Computed values

Compound  Space group  Case  Theory  Remark  Result
triclinic H$_{2}$VSeO$_{5}$  P-1  -  LDA  -  largest local spin magnetic moment μ$_{spin}$ 0.939 μB
HfZrSbAs  P63mc  -  mBEEF  -  DOS within ~0.4 eV of E$_{F}$ 0.302 states/eV per atom
monoclinic Al$_{6}$PtRh$_{5}$  C2/m  Cd dopant on an Al site (Cd$_{Al}$) (next to 6 Al, 2 Pt and 6 Rh), substitution level 1/18  HSE  -  DOS within ~0.4 eV of E$_{F}$ 0.236 states/eV per atom
cubic CuBaAs  P2$_{1}$3  -  PET-OMAD-S+D3(BJ) (machine-learned potential)  without LO-TO splitting  highest optical phonon frequency at Γ 239 cm^-1
orthorhombic ordered BaAg$_{2}$Sn$_{0.5}$Ge$_{1.5}$  Amm2  -  GGA-PBEsol  -  B$_{0}$ 66 GPa
InScSr  -  slab cut parallel to the (100) plane, ≈7-Å-thick layer, indices in the ordered crystal's lattice basis  HSEsol  -  DOS within ~0.2 eV of E$_{F}$ 0.689 states/eV per atom
monoclinic PtRu$_{6}$Nb$_{5}$  C2/m  Zr dopant on a Nb site (Zr$_{Nb}$) (site 3 of 3), substitution level 1/10  PET-OMat-S (machine-learned potential)  -  substitution energy E$_{sub}$ -0.71 eV
(110)-oriented half-Heusler RhTiSb surface  F-43m  6.4 Å thin film  HSE  -  calculated VBM–CBM gap 0.45 eV
TiSi2  P3212  -  HISS+SOC  -  DOS within ~0.4 eV of E$_{F}$ 0.289 states/eV per atom
monoclinic Li$_{4}$SeO$_{5}$  C2/c  S dopant on a Se site (S$_{Se}$), substitution level 1/4  r²SCAN  -  substitution energy E$_{sub}$ -1.54 eV
tetragonal Pt$_{2}$Co  I4/mmm  -  GGA-PBEsol  -  DOS within ~0.2 eV of E$_{F}$ 0.902 states/eV per atom; average Fermi velocity 4.470 10⁵ m/s; spin polarization ratio near the Fermi energy -46.33 %; largest local spin magnetic moment μ$_{spin}$ 1.975 μB
(110)-oriented orthorhombic Fr$_{2}$TeS$_{2}$ surface  Cmc2$_{1}$  12.8 Å thin film  PET-MAD-S 1.6 (machine-learned potential)  -  surface energy γ 0.23 J m-2
AsS2  C2  sheet, 3 layers  r²SCAN+D3(BJ)-ATM  -  cleavage energy 0.27 J m-2
(100)-oriented tetragonal ReCaBa$_{2}$O$_{6}$ surface  -  5.9 Å thin film  optB88-vdW  -  vacuum work function 2.90 eV
orthorhombic HfB  Cmcm  -  HISS  -  DOS within ~0.2 eV of E$_{F}$ 0.303 states/eV per atom; average Fermi velocity 6.957 10⁵ m/s
Mg2HgSe2Te  Cmc21  -  LDA  -  calculated VBM–CBM gap 1.13 eV